HSE06 ΔSCF on HSE06+D3(BJ) geometries run on amorphous HfO2 on monolayer WS2, O atom (bonded to 4 Hf at 2.09 to 2.69 Å; 2.7 Å from the defect's centre; 3.4 Å into the amorphous HfO2 from the interface) at an O dangling bond (backed by one Hf) (charge -1; 2.0 Å into the amorphous HfO2 from the interface) in a stack (remark: atoms' shifts narrowly missed their lab check; one small model of the interface) finished: O 1s binding energy shift with respect to the same atom without the defect = -0.26 eV
LAK ΔSCF on r2SCAN geometries run on amorphous 3:2:1 indium-gallium-zinc oxide, O atom (neighbours Ga at 1.90 Å (which has 5 O), Zn at 1.99 Å (5 O), In at 2.10 Å (6 O); 2.47 Å from the defect) at an O vacancy (charge 0; the missing O was bonded to 1 In and 2 Ga; nearest metals Ga at 1.5 Å, Ga at 1.7 Å, In at 2.7 Å, Ga at 3.3 Å and Zn at 3.6 Å) (remark: not checked against measurements; a learned potential made the glass) finished: O 1s chemical shift in binding energy, referenced to the average of all O sites in the defect-free film = -0.21 eV
LAK ΔSCF on r2SCAN geometries run on amorphous SiO2 between Mo(110) electrodes with 1.8 more O per nm², O atom (bonded to 2 Si at 1.65 Å with an angle of 123°; 2.9 Å from the defect's centre; 3.3 Å into the amorphous SiO2 from the electrode's outer plane) at C on O's site (1.4 Å outside the electrode's outer plane) in a stack (remark: atoms' shifts narrowly missed their lab check; one small model of the interface; the stack has a lower, rebuilt form; the shift's zero is unsure by a few tenths of an eV) finished: O 1s XPS peak shift toward higher binding energy relative to the mean line of defect-free a-SiO2 at 3–5.5 Å from the metal = -0.79 eV
LAK ΔSCF on r2SCAN geometries run on amorphous InGaO_x (In/Ga = 1/2), O atom (neighbours Ga at 1.83 Å (which has 4 O), In at 2.10 Å (5 O), In at 2.26 Å (5 O)), pristine, quenched model 4 (remark: not checked against measurements; a learned potential made the glass) finished: O 1s chemical shift in binding energy, referenced to the average of all O sites in the defect-free film = 0.17 eV